DFT results

[r²SCAN+SOC] MgScZr2 [P4mm], (110) surface, 6.7 Å film (remark: doubtful: it includes the strain energy of another functional's geometry): surface energy per unit area = 1.4 J m⁻²
[DFT-PBEsol] tetragonal Sc₃CoCu₂(110) slab [P4/mmm], slab thickness = 8.9 Å: surface energy per unit area = 1.5 J m⁻²
[optB88-vdW] HgZn2O3 [Fdd2], (010) surface, 10.2 Å film (remark: doubtful: it includes the strain energy of another functional's geometry): surface energy per unit area = 1.2 J m⁻²
[PET-MAD-S 1.6 (machine-learned potential)] orthorhombic CsGaBr₄(100) slab [Pnma], slab thickness = 18.2 Å: surface energy per unit area = 0.1 J m⁻²